crystal; space group; functional; crystallographic density D_x [g/cm^3]; energy relative to competing phases [meV per atom]
tetragonal CrSnF6; I4/mmm; r2SCAN+U; 3.53; 121